| Compound | Space group | Case | Method | Result |
|---|---|---|---|---|
| Fe<sub>2</sub>GeO<sub>4</sub> | Fd-3m, cubic | temperature: 300, mass of: O, mass: 4.0 | Boltzmann equation in the hybrid HSE06, with O's mass set to 4 | phonon ⟨Γ/ω⟩ at 300 K (HSE06, BTE, modified mass for one element) 1.23 %; off-diagonal share of the phonon thermal conductivity at 300 K in an HSE06 BTE calculation with the mass of one atomic species changed 2.47 %; HSE06-BTE ratio of four-phonon to total scattering for heat-conducting modes at T = 300 K, with the mass of one atomic species altered 4.4 %; MFP above which phonons carry half of the heat at 300 K (HSE06 Boltzmann transport, mass of one element altered) 64.0 nm |
| MgMnGe2O6 | C2/c | temperature: 300, mass of: Mn, mass: 24.3 | Boltzmann equation in the hybrid HSE06, with Mn's mass set to 24.3 | phonon ⟨Γ/ω⟩ at 300 K (HSE06, BTE, modified mass for one element) 1.63 %; off-diagonal share of the phonon thermal conductivity at 300 K in an HSE06 BTE calculation with the mass of one atomic species changed 7.46 %; HSE06-BTE ratio of four-phonon to total scattering for heat-conducting modes at T = 300 K, with the mass of one atomic species altered 5.3 %; MFP above which phonons carry half of the heat at 300 K (HSE06 Boltzmann transport, mass of one element altered) 40.7 nm |
| Sc<sub>4</sub>Ge<sub>3</sub> | I-43d, cubic | temperature: 300, mass of: Ge, mass: 45.0 | Boltzmann equation in the hybrid HSE06, with Ge's mass set to 45 | phonon ⟨Γ/ω⟩ at 300 K (HSE06, BTE, modified mass for one element) 0.74 %; off-diagonal share of the phonon thermal conductivity at 300 K in an HSE06 BTE calculation with the mass of one atomic species changed 7.02 %; HSE06-BTE ratio of four-phonon to total scattering for heat-conducting modes at T = 300 K, with the mass of one atomic species altered 5.4 %; MFP above which phonons carry half of the heat at 300 K (HSE06 Boltzmann transport, mass of one element altered) 21.3 nm |
| α-Zr(SO<sub>4</sub>)<sub>2</sub> | - | temperature: 300, mass of: O, mass: 4.0 | Boltzmann equation in the hybrid HSE06, with O's mass set to 4 | phonon ⟨Γ/ω⟩ at 300 K (HSE06, BTE, modified mass for one element) 9.70 % |
| Ba<sub>2</sub>NiWO<sub>6</sub> | Fm-3m, cubic | temperature: 300, mass of: Ba, mass: 40.0 | Boltzmann equation in the hybrid HSE06, with Ba's mass set to 40 | phonon ⟨Γ/ω⟩ at 300 K (HSE06, BTE, modified mass for one element) 1.34 %; off-diagonal share of the phonon thermal conductivity at 300 K in an HSE06 BTE calculation with the mass of one atomic species changed 5.48 %; HSE06-BTE ratio of four-phonon to total scattering for heat-conducting modes at T = 300 K, with the mass of one atomic species altered 9.1 %; MFP above which phonons carry half of the heat at 300 K (HSE06 Boltzmann transport, mass of one element altered) 20.7 nm |
| EuGd<sub>2</sub>Te<sub>4</sub> | P2/m, monoclinic | temperature: 300, mass of: Eu, mass: 40.1 | Boltzmann equation in the hybrid HSE06, with Eu's mass set to 40.1 | phonon ⟨Γ/ω⟩ at 300 K (HSE06, BTE, modified mass for one element) 1.40 %; off-diagonal share of the phonon thermal conductivity at 300 K in an HSE06 BTE calculation with the mass of one atomic species changed 3.10 %; HSE06-BTE ratio of four-phonon to total scattering for heat-conducting modes at T = 300 K, with the mass of one atomic species altered 8.3 %; MFP above which phonons carry half of the heat at 300 K (HSE06 Boltzmann transport, mass of one element altered) 22.7 nm |
| Ca<sub>4</sub>Al<sub>6</sub>O<sub>12</sub>Te | I-43m, cubic | temperature: 300, mass of: Te, mass: 16.0 | Boltzmann equation in the hybrid HSE06, with Te's mass set to 16 | phonon ⟨Γ/ω⟩ at 300 K (HSE06, BTE, modified mass for one element) 2.37 %; HSE06-BTE ratio of four-phonon to total scattering for heat-conducting modes at T = 300 K, with the mass of one atomic species altered 17.9 % |
| Cr2UO6 | P-31m | temperature: 300, mass of: U, mass: 48.0 | Boltzmann equation in the hybrid HSE06, with U's mass set to 48 | phonon ⟨Γ/ω⟩ at 300 K (HSE06, BTE, modified mass for one element) 0.60 %; off-diagonal share of the phonon thermal conductivity at 300 K in an HSE06 BTE calculation with the mass of one atomic species changed 1.00 %; HSE06-BTE ratio of four-phonon to total scattering for heat-conducting modes at T = 300 K, with the mass of one atomic species altered 3.0 %; MFP above which phonons carry half of the heat at 300 K (HSE06 Boltzmann transport, mass of one element altered) 50.6 nm |
| ZnNiGe<sub>2</sub>O<sub>6</sub> | C2/c, monoclinic | temperature: 300, mass of: Zn, mass: 24.3 | Boltzmann equation in the hybrid HSE06, with Zn's mass set to 24.3 | phonon ⟨Γ/ω⟩ at 300 K (HSE06, BTE, modified mass for one element) 1.77 %; off-diagonal share of the phonon thermal conductivity at 300 K in an HSE06 BTE calculation with the mass of one atomic species changed 6.39 %; HSE06-BTE ratio of four-phonon to total scattering for heat-conducting modes at T = 300 K, with the mass of one atomic species altered 9.6 %; MFP above which phonons carry half of the heat at 300 K (HSE06 Boltzmann transport, mass of one element altered) 42.5 nm |
| FeCrWO<sub>6</sub> | P4<sub>2</sub>nm, tetragonal | temperature: 300, mass of: W, mass: 127.6 | Boltzmann equation in the hybrid HSE06, with W's mass set to 127.6 | phonon ⟨Γ/ω⟩ at 300 K (HSE06, BTE, modified mass for one element) 2.47 %; off-diagonal share of the phonon thermal conductivity at 300 K in an HSE06 BTE calculation with the mass of one atomic species changed 6.76 %; HSE06-BTE ratio of four-phonon to total scattering for heat-conducting modes at T = 300 K, with the mass of one atomic species altered 8.4 %; MFP above which phonons carry half of the heat at 300 K (HSE06 Boltzmann transport, mass of one element altered) 55.6 nm |
| SrMgCrF<sub>7</sub> | P2<sub>1</sub>/c, monoclinic | temperature: 300, mass of: Sr, mass: 137.3 | Boltzmann equation in the hybrid HSE06, with Sr's mass set to 137.3 | phonon ⟨Γ/ω⟩ at 300 K (HSE06, BTE, modified mass for one element) 4.80 %; off-diagonal share of the phonon thermal conductivity at 300 K in an HSE06 BTE calculation with the mass of one atomic species changed 47.00 %; HSE06-BTE ratio of four-phonon to total scattering for heat-conducting modes at T = 300 K, with the mass of one atomic species altered 15.0 %; MFP above which phonons carry half of the heat at 300 K (HSE06 Boltzmann transport, mass of one element altered) 3.0 nm |
| Sc<sub>2</sub>GaP | Cmcm, orthorhombic | temperature: 300, mass of: P, mass: 57.0 | Boltzmann equation in the hybrid HSE06, with P's mass set to 57 | phonon ⟨Γ/ω⟩ at 300 K (HSE06, BTE, modified mass for one element) 0.70 %; off-diagonal share of the phonon thermal conductivity at 300 K in an HSE06 BTE calculation with the mass of one atomic species changed 1.00 %; HSE06-BTE ratio of four-phonon to total scattering for heat-conducting modes at T = 300 K, with the mass of one atomic species altered 11.0 %; MFP above which phonons carry half of the heat at 300 K (HSE06 Boltzmann transport, mass of one element altered) 25.9 nm |